DFT results

PBE+D3(BJ) predicts that CdCl2 (space group P-3m1, trigonal) (remark: doubtful) has a lattice constant c of 5.844 Å.